{"compound": "amorphous Si3N4 with 4.3 NH2 and 4.3 NH per nm²", "system": "reaction N-H* + MoOF4 → N-MoF4(OH)*, 1.16 nm² cell", "method": "optB88-vdW//r2SCAN+rVV10", "remark": "not checked against measurements; its edge-sharing tetrahedra may be unusually reactive; one patch of a glass that a learned potential made; the slab has a lower form", "final-state energy with products adsorbed, relative to reactants at infinite separation [eV]": -0.38}
{"compound": "the reaction CH2CO* → CH2C* + O* on Ru(10-15)", "method": "rev-vdW-DF2", "remark": "not checked against measurements", "Δ_rE for separately adsorbed species [eV]": -1.12}
{"compound": "cleavage of iodine from surface-bound SiI2N(CH3)2, with SiIN(CH3)2 and I both staying adsorbed, on TaSi2(10-12) terminated by silicon", "method": "rev-vdW-DF2", "remark": "not checked against measurements; the surface itself rearranges", "Δ_rE for separately adsorbed species [eV]": -0.75}
{"compound": "formation of CH3* and NH2* from CH3NH2* on the Mo/N-terminated (001) facet of β-phase Mo2N", "method": "rev-vdW-DF2", "remark": "not checked against measurements", "Δ_rE for separately adsorbed species [eV]": -0.43}
{"compound": "hydroxylated monoclinic ZrO2(-111) with 4.5×10¹⁴ cm⁻² bridging OH groups", "system": "reaction O-H* + SiH2(NEt2)2 → O-SiH2(NEt2)* + HNEt2 (first ligand exchange), A = 1.33 nm² per surface cell", "method": "ωB97M-V//r2SCAN+rVV10", "remark": "not checked against measurements; the by-product is still bonded", "pre-desorption reaction energy, from separated reactants to adsorbed products [eV]": -1.54, "desorption energy of the gas-phase product [eV]": 0.94}
{"compound": "the reaction Mo(CO)5* → Mo(CO)4* + CO* on Mo(321)", "method": "RPBE//rev-vdW-DF2", "remark": "this method puts whole depositions too far uphill", "Δ_rE for separately adsorbed species [eV]": -1.04}
{"compound": "the reaction H2O* + O* → 2 OH* on Si-terminated MnP-type RhSi(011) (axes b < a < c)", "method": "rev-vdW-DF2", "remark": "not checked against measurements", "Δ_rE for separately adsorbed species [eV]": -1.93}
{"compound": "reaction (Cp)* → CHCHCHCHCH* on Ni-terminated δ-Ni2Si(100) (axes b < a < c)", "method": "r2SCAN+rVV10//rev-vdW-DF2", "remark": "not checked against measurements", "Δ_rE for separately adsorbed species [eV]": 0.86}
{"compound": "amorphous SiO2 with a surface OH concentration of 4.1 per nm²", "system": "reaction O-H* + O-SiCl3* → (O)2SiCl2* + HCl (later ligand exchange; following O-H* + SiCl4 → O-SiCl3* + HCl; the grafted Si is bonded to one O of the surface), A = 1.45 nm² per surface cell", "method": "ωB97M-V//r2SCAN+rVV10", "remark": "not checked against measurements; one patch of a glass that a learned potential made", "reaction energy ΔE_r to the isolated products [eV]": 0.32, "ΔE(ads. products), pre-desorption reaction energy [eV]": 0.10, "desorption energy of the gas-phase product [eV]": 0.22}
{"compound": "*CHC(O)O + *O → *CC(O)O + *OH on Ir(211)", "method": "r2SCAN+rVV10//rev-vdW-DF2", "remark": "not checked against measurements", "Δ_rE for separately adsorbed species [eV]": -0.22}
{"compound": "decomposition of surface-bound CH3CCHC(CH3)O to surface-bound CH3CCH and CH3CO on silicon-terminated CoSi2(111)", "method": "rev-vdW-DF2", "remark": "not checked against measurements", "Δ_rE for separately adsorbed species [eV]": -0.24}
{"compound": "H-covered Si(001)-2×1", "system": "reaction H(g) + H* → H2(g) (abstraction by a radical) at a surface Ge atom next to Si, 2.36 nm² cell", "method": "HSE06-D3(BJ)//r2SCAN+rVV10 with a CCSD(T) cluster correction", "remark": "not checked against measurements", "reaction energy ΔE, separated reactants → separated products [eV]": -1.40, "pre-desorption reaction energy, from separated reactants to adsorbed products [eV]": -1.44, "desorption energy of the gas-phase product [eV]": 0.03}
{"compound": "decomposition of surface-bound Ta(CH3)2Cl to surface-bound Ta(CH3)Cl and CH3 on aluminum-terminated Al3Ta(110)", "method": "r2SCAN+rVV10//rev-vdW-DF2", "remark": "this method puts whole depositions too far uphill", "Δ_rE for separately adsorbed species [eV]": 0.26}
{"compound": "the reaction SiHN(C(CH3)(NCH(CH3)2))(CH(CH3)2)* → SiN(C(CH3)(NCH(CH3)2))(CH(CH3)2)* + H* on Cu(111)", "method": "optB88-vdW//rev-vdW-DF2", "remark": "not checked against measurements", "Δ_rE for separately adsorbed species [eV]": -0.13}
{"compound": "m-HfO2(-111) surface with mixed hydroxylation, 2.3 bridging and 2.3 terminal OH per nm²", "system": "reaction O-H* + O-HfCl3* → (O)2HfCl2* + HCl (later ligand exchange; following O-H* + HfCl4 → O-HfCl3* + HCl; the grafted Hf is bonded to two O and one OH of the surface), A = 1.31 nm² per surface cell", "method": "RPBE//r2SCAN+rVV10", "remark": "not checked against measurements", "reaction energy ΔE_r to the isolated products [eV]": 0.88, "ΔE(ads. products), pre-desorption reaction energy [eV]": 1.26, "desorption energy of the gas-phase product [eV]": -0.38}
{"compound": "surface reaction cyclo[CCHCH(O)CHCH](a) → CHCH(O)CHCHC(a) on the W(110) facet", "method": "RPBE//rev-vdW-DF2", "remark": "not checked against measurements", "Δ_rE for separately adsorbed species [eV]": -0.50}